Computed values

When hafnium replacing niobium in orthorhombic TaNbMoP3 (Amm2) (1/5 substitution) is calculated with r²SCAN, the a-axis length is 3.279 Å, the lattice parameter b is 3.298 Å, the c is 17.21 Å, the average of the 6 shortest interatomic distances from the doping site is 2.563 Å and the relative change in mean atomic volume is 0.764 %.

We ran r²SCAN+D3(BJ)-ATM on a neutral vacant yttrium site in orthorhombic YTaO4 (yttrium tantalate) (Pmn2_1) (24-atom simulation cell, with respect to the elemental phases) and found that its defect formation enthalpy ΔHf is 13.46 eV.